Computed values

Within transition-state theory with Eckart tunneling on PBE0-D3(BJ)//ωB97X-D3(BJ), the gas-phase protolysis MoF5 + (CH3)3CNH2 → Mo((CH3)3CNH)F4 + HF (remark: the same calculation in ωB97M-V missed its lab check on rates; overstated, as the saddle lies below the reactants) is found to have a log10 of the rate constant in cm³ molecule⁻¹ s⁻¹ (100 °C, high-pressure limit) of -13.5, a log10 of the rate constant in cm³ molecule⁻¹ s⁻¹ (200 °C, high-pressure limit) of -13.9, a log10 of the rate constant in cm³ molecule⁻¹ s⁻¹ (300 °C, high-pressure limit) of -14.2 and a log10 of the rate constant in cm³ molecule⁻¹ s⁻¹ (400 °C, high-pressure limit) of -14.3.
Within transition-state theory with Eckart tunneling on ωB97M-V//ωB97X-D3(BJ), the reaction of SiH2I2 with PH3 to form PH2SiHI2 and H2 in the gas phase (remark: this method missed its lab check on rates) is found to have a log10 of the rate constant in cm³ molecule⁻¹ s⁻¹ (100 °C, high-pressure limit) of -45.0, a log10 of the rate constant in cm³ molecule⁻¹ s⁻¹ (200 °C, high-pressure limit) of -38.7, a log10 of the rate constant in cm³ molecule⁻¹ s⁻¹ (300 °C, high-pressure limit) of -34.3 and a log10 of the rate constant in cm³ molecule⁻¹ s⁻¹ (400 °C, high-pressure limit) of -31.2.
Within transition-state theory with Eckart tunneling on ωB97M-V//ωB97X-D3(BJ), the gas-phase reaction Hf(MeCp)2(CH3)2 + cyclo[OSiH2OSiH2] → Hf(OSiH2OSiH2(cyclo[C(CH3)CHCHCHCH]))(MeCp)(CH3)2 (second reactant: a molecular model of a siloxane ring of two Si; surface modeled: silica) (remark: not checked against measurements; part of the path wasn't followed, so the barrier may be higher) is found to have a log10 of the rate constant in cm³ molecule⁻¹ s⁻¹ (100 °C, high-pressure limit) of -27.0, a log10 of the rate constant in cm³ molecule⁻¹ s⁻¹ (200 °C, high-pressure limit) of -24.5, a log10 of the rate constant in cm³ molecule⁻¹ s⁻¹ (300 °C, high-pressure limit) of -22.9 and a log10 of the rate constant in cm³ molecule⁻¹ s⁻¹ (400 °C, high-pressure limit) of -21.7.
the gas-phase protonolysis of (EtCp)Rh(CO)2 by HCOOH, giving Rh(HCOO)(CO)2 and EtCpH (EtCpH: 1-ethylcyclopentadiene) was studied in transition-state theory with Eckart tunneling on PW6B95-D3(BJ)//ωB97X-D3(BJ) (remark: the same calculation in ωB97M-V missed its lab check on rates; part of the path wasn't followed, so the barrier may be higher), where its log10 of the rate constant in cm³ molecule⁻¹ s⁻¹ (100 °C, high-pressure limit) equals -28.6, its log10 of the rate constant in cm³ molecule⁻¹ s⁻¹ (200 °C, high-pressure limit) equals -25.8, its log10 of the rate constant in cm³ molecule⁻¹ s⁻¹ (300 °C, high-pressure limit) equals -24.0 and its log10 of the rate constant in cm³ molecule⁻¹ s⁻¹ (400 °C, high-pressure limit) equals -22.6.